Calculated properties

bare α-Al2O3(0001), surface Al atom (bonded to 6 O; 0.6 Å below the adsorbate-free surface's top heavy atom) beside intact adsorbed AlEt3, coverage 0.73 per nm² | r2SCAN ΔSCF on r2SCAN+rVV10 geometries (remark: its lab check passed, but had no case like this; at best metastable, as a reacted form is lower) | ΔBE(Al 2p3/2) vs. the substrate peak 0.01 eV | initial-state part of BE(Al 2p3/2) − BE(substrate Al 2p3/2) -0.13 eV | ΔBE_final(Al 2p3/2) vs. substrate peak 0.14 eV
AlN(0001), with three F for every four top Al atoms, surface Al atom (bonded to 3 N and F; 1.8 Å below the adsorbate-free surface's top heavy atom) beside intact adsorbed HfCl4, coverage 1.00 per nm² | r2SCAN ΔSCF on r2SCAN+rVV10 geometries (remark: its lab check passed, but had no case like this; the slab has an unscreened polarization field; the slab's own field lowers the top's lines by roughly 0.55 eV against the substrate's; a bond of the surface opens) | ΔBE(Al 2p3/2) vs. the substrate peak 0.84 eV | initial-state part of BE(Al 2p3/2) − BE(substrate Al 2p3/2) 0.56 eV
bare RuAl(110), surface Al atom (bonded to 6 Ru and 4 Al; level with the surface's top heavy atom; one of 8 alike) | r2SCAN ΔSCF on r2SCAN+rVV10 geometries (remark: its lab check passed, but had no case like this) | ΔBE(Al 2p3/2) vs. the substrate peak 0.09 eV | initial-state part of BE(Al 2p3/2) − BE(substrate Al 2p3/2) 0.34 eV | ΔBE_final(Al 2p3/2) vs. substrate peak -0.25 eV
clean NiAl(110), surface Al atom (bonded to 6 Ni and 2 Al, and to F of the adsorbate; 0.2 Å above the adsorbate-free surface's top heavy atom; one of 2 alike) beside intact adsorbed SiF4, coverage 1.08 per nm² | r2SCAN ΔSCF on r2SCAN+rVV10 geometries (remark: its lab check passed, but had no case like this; partly dissociated, with a bond stretched by over 18%) | ΔBE(Al 2p3/2) vs. the substrate peak 0.62 eV | initial-state part of BE(Al 2p3/2) − BE(substrate Al 2p3/2) 0.63 eV | ΔBE_final(Al 2p3/2) vs. substrate peak -0.01 eV